Simulation summary

According to HSE, monoclinic Sr₆S₅Te (C2/m) (on the lattice of Ba6S5Te) has a lowest optical phonon frequency at Γ (imaginary shown as negative) of 45.22 cm-1. According to GGA-PBEsol, Pd6CuAu2Zn3 (Cmmm) (at 10 GPa) has a lowest optical phonon frequency at Γ (imaginary shown as negative) of 84.76 cm-1. According to GGA-PBEsol, rhombohedral CsLaO₂ (R3m) has a lowest optical phonon frequency at Γ (imaginary shown as negative) of 43.53 cm-1, an average high-frequency dielectric constant of 4.234, a κ_l,avg (300 K) of 3.844 W/m·K, a 300 K lattice thermal conductivity (LTC) transverse to the c axis of 4.529 W/m·K, a c-axis component of the lattice thermal conductivity tensor at 300 K of 2.474 W/m·K and an isotopically pure lattice thermal conductivity κ_pure at 300 K, averaged over x, y and z of 3.844 W/m·K. At the GGA-PBEsol level, Hf3Rh2Pt (P4/mmm) shows a lowest optical phonon frequency at Γ (imaginary shown as negative) of 42.60 cm-1. At the rVV10 level, β-gallium selenide (P6₃/mmc) (+1.5% uniaxial strain along [1-100]) shows a lowest optical phonon frequency at Γ (imaginary shown as negative) of 17.12 cm-1. At the LDA level, trigonal CaZn₂As₂ (P3̄m1) shows a lowest optical phonon frequency at Γ (imaginary shown as negative) of 64.81 cm-1. According to GGA-PBEsol, cubic CuZn₆ (Fm3̄m) has a lowest optical phonon frequency at Γ (imaginary shown as negative) of 50.64 cm-1. According to GGA-PBEsol, tetragonal Hf₂CuH₂ (I4/mmm) has a lowest optical phonon frequency at Γ (imaginary shown as negative) of 97.16 cm-1. At the GGA-PBEsol level, delta-Pd₂Al₃ (P3̄m1) (+1% biaxial strain in the (11-20) plane) shows a lowest optical phonon frequency at Γ (imaginary shown as negative) of 140.7 cm-1. According to PET-OMat-S (machine-learned potential), trigonal Y₃SbTe₂ (P3̄m1) has a lowest optical phonon frequency at Γ (imaginary shown as negative) of 75.12 cm-1. According to GGA-PBEsol, orthorhombic AlMo₅ (Cmmm) has a lowest optical phonon frequency at Γ (imaginary shown as negative) of 136.2 cm-1. At the rev-vdW-DF2 level, tetragonal Cu₂HgSiSe₄ (I4̄2m) (remark: doubtful: the pseudopotential, basis or grid may have caused an error) shows a lowest optical phonon frequency at Γ (imaginary shown as negative) of -62.90 cm-1. According to PET-OMAD-S (machine-learned potential), cubic ScNbW₄ (F4̄3m) has a lowest optical phonon frequency at Γ (imaginary shown as negative) of 133.4 cm-1. At the GGA-PBEsol level, LuScIn4S8 (C2/m) (-3% biaxial strain in the (010) plane) shows a lowest optical phonon frequency at Γ (imaginary shown as negative) of 48.30 cm-1. At the GGA-PBEsol level, tetragonal CsAgI₂ (P4/nmm) shows a lowest optical phonon frequency at Γ (imaginary shown as negative) of 17.91 cm-1, an average high-frequency dielectric constant of 4.301 and a mean long-wavelength refractive index of 2.074. At the GGA-PBEsol level, rhombohedral Lu₂AsBi (R3̄m) (on the lattice of La2AsBi) shows a lowest optical phonon frequency at Γ (imaginary shown as negative) of 43.86 cm-1. According to GGA-PBEsol, Ti4Bi2Sb5As (Amm2) (+1.2% biaxial strain in the (010) plane) has a lowest optical phonon frequency at Γ (imaginary shown as negative) of 63.88 cm-1. At the PET-OMat-S (machine-learned potential) level, orthorhombic In₆NP₅ (Pmm2) shows a lowest optical phonon frequency at Γ (imaginary shown as negative) of 47.49 cm-1. According to r²SCAN+D3(BJ), YAuSTe (R-3m) has a lowest optical phonon frequency at Γ (imaginary shown as negative) of 25.58 cm-1. At the GGA-PBEsol level, tetragonal Pt₆AlGe (I4̄2m) shows a lowest optical phonon frequency at Γ (imaginary shown as negative) of 32.45 cm-1. At the SevenNet-l3i5 (machine-learned potential) level, tetragonal Y₄NbV₃Si₄ (I4̄2m) shows a lowest optical phonon frequency at Γ (imaginary shown as negative) of 89.86 cm-1. At the GGA-PBEsol level, tetragonal ScPtPdZn (I4̄m2) shows a lowest optical phonon frequency at Γ (imaginary shown as negative) of 107.2 cm-1. At the LDA level, In (Cmcm) shows a lowest optical phonon frequency at Γ (imaginary shown as negative) of 25.69 cm-1. At the GGA-PBEsol level, MgHfCu2Ga2 (P-3m1) shows a lowest optical phonon frequency at Γ (imaginary shown as negative) of 83.75 cm-1, a ρ_ph(300 K) in the ab plane of 13.13 μΩ·cm, a c-axis ρ_e-ph at 300 K of 12.39 μΩ·cm, a λ_e-ph of 0.298 and an electron mean free path at 300 K of 10.85 nm. According to BEEF-vdW, cubic BaFeO₃ (Pm3̄m) (-2.25% biaxial strain in the (001) plane, other dimensions held) has a lowest optical phonon frequency at Γ (imaginary shown as negative) of 133.9 cm-1. At the GGA-PBEsol level, YRhBC (P4/nmm) shows a lowest optical phonon frequency at Γ (imaginary shown as negative) of 105.2 cm-1, a ρ_ph(300 K) in the ab plane of 12.19 μΩ·cm, a c-axis ρ_e-ph at 300 K of 17.71 μΩ·cm, a λ_e-ph of 0.317 and an electron mean free path at 300 K of 9.687 nm. According to GGA-PBEsol, rhombohedral InGaN₂ (R3m) has a lowest optical phonon frequency at Γ (imaginary shown as negative) of 62.69 cm-1. At the SevenNet-0 (machine-learned potential) level, cubic Ta₃Ga (Pm3̄n) shows a lowest optical phonon frequency at Γ (imaginary shown as negative) of 87.61 cm-1. According to HISS, tetragonal BaMgAu₂Sn (I4̄m2) has a lowest optical phonon frequency at Γ (imaginary shown as negative) of 57.22 cm-1. At the r²SCAN level, MgTlF₃ fluoroperovskite (at 2 GPa) shows a lowest optical phonon frequency at Γ (imaginary shown as negative) of 106.4 cm-1, an average high-frequency dielectric constant of 3.098, a mean long-wavelength refractive index of 1.760 and an extraordinary minus ordinary refractive index of 0.000. At the GGA-PBEsol level, SrMg2P2 (I4/mmm) shows a lowest optical phonon frequency at Γ (imaginary shown as negative) of 56.47 cm-1. According to PET-OMat-S (machine-learned potential), cubic La₂Rh (Fm3̄m) has a lowest optical phonon frequency at Γ (imaginary shown as negative) of 77.05 cm-1.